Crystal & Symmetry & Case & Method & Remark & Result \\
\hline
In5GaSe6 & P3m1 & neutral Ga-on-In antisite (site 4 of 5), 36-atom cell, from the pure elements & HSE06+D3(BJ) & doubtful: it includes the strain energy of another functional's geometry & E$_{f}$ 0.0 eV \\
AlBa$_{4}$Zn & P4/mmm & neutral V$_{Zn}$ center, 24 atoms per supercell, pure elements as reference & HSE06 hybrid DFT & doubtful: it includes the strain energy of another functional's geometry & E$_{f}$ 0.9 eV \\
C$_{2}$OZr$_{3}$(010) surface & C2/m & film thickness 9.8 Å & AM05 & doubtful: it includes the strain energy of another functional's geometry & surface formation energy 2.5 J/m^2 \\
AgNO$_{3}$(001) surface & P2$_{1}$2$_{1}$2 & film thickness 20.4 Å & HSEsol & - & VBM depth below vacuum 7.7 eV \\
Ti6CoGa2 & P-62m & neutral Ti vacancy (13-fold site), 27-atom cell, from the pure elements & r2SCAN+rVV10 & - & E$_{f}$ 2.8 eV \\
Ti4C3Bi & P63/mmc & As substituting for Bi, 12.5% As & r2SCAN meta-GGA & - & unit-cell edge length a 3.165 Å; c lattice constant 23.52 Å; doped-site bond distance d$_{avg}$, averaged over the 12 nearest neighbours 3.034 Å; atomic volume change ΔΩ/Ω$_{0}$ -1.187 % \\
Ge$_{2}$NbSc$_{2}$Ta & P$\bar{4}$m2 & - & r2SCAN meta-GGA & - & density of electronic states g(E) within roughly 0.2 eV on either side of the Fermi level 0.919 states/eV per atom \\
Be$_{2}$MgN$_{2}$ & P$\bar{3}$m1 & neutral V$_{N}$ center, 45 atoms per supercell, pure elements as reference & r2SCAN meta-GGA & - & E$_{f}$ 6.6 eV \\
GeSSe & Pmm2 & - & optB88-vdW & doubtful: it relaxed to a cell whose proportions differ from the given one's by over 8% & volume 25 A^3/atom \\
Cu$_{2}$HgS$_{2}$SnTe$_{2}$ & Fmm2 & Ag$_{Hg}$ center, 1 in every 4 substituted & MACE-MPA-0 (machine-learned potential) & - & substitution energy 0.0 eV \\
Rh$_{2}$Sn$_{4}$Zn & R$\bar{3}$m & - & HSE06 hybrid DFT & - & density of electronic states g(E) within roughly 0.2 eV on either side of the Fermi level 0.328 states/eV per atom \\
D019 WIr3 & P63/mmc & Zn substituting for Ir, 1 in 18 & DFT-LDA & doubtful: it includes the strain energy of another functional's geometry & substitution energy 1.0 eV \\